According to PBE, a two-dimensional structure of CuTe (strained +1.5% along both in-plane axes) has a mean density of states in a window of roughly ±0.2 eV centred on E<sub>F</sub> of 0.377 states/eV per atom and a mean in-plane 2D stress (positive = tensile) of 0.843 N/m.
At the PBE level, CrVCN (P4/mmm, No. 123) shows a mean density of states in a window of roughly ±0.2 eV centred on E<sub>F</sub> of 0.859 states/eV per atom, an average electron speed at the Fermi level of 2.885 10⁵ m/s, a DOS spin polarization near E<sub>F</sub> of 26.54 % and a maximum local spin moment of 1.305 μ_B.
According to PBE, WSbI (P-6m2, No. 187) has a mean density of states in a window of roughly ±0.2 eV centred on E<sub>F</sub> of 0.924 states/eV per atom.
In the lab, CoAl (Pm-3m) shows a Young's modulus of 300 GPa. According to PBE, B2 CoAl (Pm-3m) has a mean density of states in a window of roughly ±0.2 eV centred on E<sub>F</sub> of 0.431 states/eV per atom, an average electron speed at the Fermi level of 2.776 10⁵ m/s, an arithmetic mean of the Voigt and Reuss shear moduli of 110.2 GPa, a Young's modulus E in the Hill approximation of 274.9 GPa, an elastic constant C<sub>11</sub> of 281.4 GPa and an elastic constant C<sub>12</sub> of 131.1 GPa.
At the PBE level, W<sub>2</sub>AlN (P6<sub>3</sub>/mmc, No. 194) (-3% equibiaxial strain in (11-20)) shows a mean density of states in a window of roughly ±0.2 eV centred on E<sub>F</sub> of 0.527 states/eV per atom, an E<sub>strain</sub> of 26.84 meV atom⁻¹ and a direction-averaged in-plane stress σ<sub>ip</sub> (positive for tension) of -11.11 GPa.
At the LDA level, Cr2MnFe (P4/mmm) shows a mean density of states in a window of roughly ±0.2 eV centred on E<sub>F</sub> of 1.511 states/eV per atom, a DOS spin polarization near E<sub>F</sub> of 41.97 % and a maximum local spin moment of 1.355 μ_B.
According to AM05, Be (P6<sub>3</sub>/mmc, No. 194) (-0.8% equibiaxial strain in (0001)) has a mean density of states in a window of roughly ±0.2 eV centred on E<sub>F</sub> of 0.065 states/eV per atom, an E<sub>strain</sub> of 0.791 meV atom⁻¹ and a direction-averaged in-plane stress σ<sub>ip</sub> (positive for tension) of -3.079 GPa.
According to LAK, Ag<sub>3</sub>CuIn<sub>4</sub> (Pmm2, No. 25) has a mean density of states in a window of roughly ±0.2 eV centred on E<sub>F</sub> of 0.307 states/eV per atom.